- clean α-Al2O3(0001) surface, surface Al atom (bonded to 3 O, and to O of the adsorbate; 0.3 Å above the adsorbate-free surface's top heavy atom) beside intact adsorbed acetone, coverage = 0.73/nm2: HSE06 ΔSCF on r²SCAN+rVV10 geometries core-level Al 2p3/2 binding-energy shift (relative to the substrate's own line) -0.16 eV
- bare (110) face of NiAl, surface Al atom (bonded to 6 Ni and 3 Al, and to F of the adsorbate; 0.2 Å above the adsorbate-free surface's top heavy atom; one of 4 alike) beside intact adsorbed MoF6, coverage = 1.08/nm2: r²SCAN ΔSCF on r²SCAN+rVV10 geometries (remark: its lab check passed, but had no case like this; partly dissociated, with a bond stretched by over 18%) core-level Al 2p3/2 binding-energy shift (relative to the substrate's own line) 0.42 eV, initial-state part of the Al 2p3/2 shift (relative to the substrate's own line) 0.42 eV, final-state (screening) part of the Al 2p3/2 shift (relative to the substrate's own line) 0.00 eV
- bare RuAl(110), surface Al atom (bonded to 6 Ru and 3 Al, and to C and Co of the adsorbate; 0.1 Å below the adsorbate-free surface's top heavy atom) beside intact adsorbed dicobalt hexacarbonyl tert-butylacetylene, coverage 1.00 per nm²: PBEsol ΔSCF on r²SCAN+rVV10 geometries (remark: its lab check passed, but had no case like this; at best metastable, as a reacted form is lower) core-level Al 2p3/2 binding-energy shift (relative to the substrate's own line) 0.40 eV